Formula, Space group, Functional, Hole mass (at 12° from a) [m_e], Hole mass (along b) [m_e], Hole mass (at 12° from the normal to the ab plane) [m_e]
Ga2SrSiO6, "C2/c, no. 15", r²SCAN, 1.7, 3.8, 4.4